Calculated properties

According to r2SCAN+rVV10, orthorhombic Mg$_2$HgTe$_3$ (#58) has a formation energy of -0.71 eV/atom.
At the r2SCAN+U level, orthorhombic BeNiAl$_4$O$_8$ (#36) shows a ρ of 4.13 g/cm3 and an energy relative to the most stable decomposition products of 28 meV/atom.
According to DFT-HSE06, monoclinic Cs$_2$AgVTeS$_3$ (#9) has a calculated band gap E$_g$ of 1.95 eV.
At the r2SCAN, against HSE06's band edges level, the Cl interstitial in tetragonal BeAl$_2$SiN$_4$ (#82) shows a position of the defect's donor level below E$_{CBM}$ of 0.69 eV and a deepest defect level measured from the nearest band edge of 1.18 eV.